Simulation summary

Compound & System & Theory & ¹⁷O A$_{iso}$ [MHz] & Axial component of the ¹⁷O hyperfine tensor, (A∥ − A$_{iso}$)/2 [MHz] & ¹⁷O C$_Q$ [MHz] & Asymmetry parameter η & Atomic spin population (Voronoi partitioning) [electrons] & s-orbital spin population in the atom's PAW sphere [electrons] \\
\hline
zinc monoxide & $\mathrm{S_{O}}$-$\mathrm{Cu_{Zn}}$ associate, charge +1, spin 1, about Cs symmetry, nucleus: O with 1 Cu at 1.88 Å and 3 Zn at 1.98 to 2.02 Å, 1.88 Å from the atom with the most spin, mean of 2 alike & HSE06 hybrid DFT & -14.4 & -9.24 & -1.70 & 0.23 & 0.150 & 0.004 \\